Calculated properties

PBEsol gives the (1 0 0) Y8Ag2Ga surface (C2/m) (d_slab = 8.4 Å) a density of states N(E) averaged over approximately EF ± 0.2 eV of 1.309 states/eV per atom.

WC predicts that the (100) surface of TiAgIn (C2/m) (14.3 Å film) has a density of states N(E) averaged over approximately EF ± 0.2 eV of 0.829 states/eV per atom, a spin polarization near EF of -0.72 % and a largest atomic spin magnetic moment of 0.734 μB.

r²SCAN+rVV10 predicts that substitutional Nb on the Zr site in ZrPdNiSn (F-43m) (sublattice concentration 1/8) has a density of states N(E) averaged over approximately EF ± 0.4 eV of 0.461 states/eV per atom.

MACE-MPA-0 (machine-learned potential) gives substitutional Pb on the Bi site in BiTeSe4 (P-1) (sublattice concentration 1/6) (remark: doubtful: it includes the strain energy of another functional's geometry) a substitution energy E_sub of 0.3 eV.

PBEsol gives the (100) surface of SnGe4Si (I-4m2) (6.1 Å film, hydrogen-capped) an electron affinity χ of 3.5 eV.

r²SCAN+rVV10 predicts that a sheet of CaMgP2Se6 (R3) (number of layers: 3) has a computed lowest direct band-gap energy E_dir of 2.462 eV.

PBEsol gives IrNi3B2 (C2/m) a computed band gap of 0.0 eV.

PBEsol predicts that CsCuAs (C2/m) has a density of states N(E) averaged over approximately EF ± 0.2 eV of 0.681 states/eV per atom, a Voigt–Reuss–Hill shear modulus of 11.45 GPa, an isotropic Young's modulus in the Voigt–Reuss–Hill (VRH) scheme of 29.50 GPa, a ν (Hill average) of 0.289, a polycrystalline longitudinal sound velocity of 2.773 km/s and a transverse sound velocity vt of the polycrystalline aggregate of 1.511 km/s.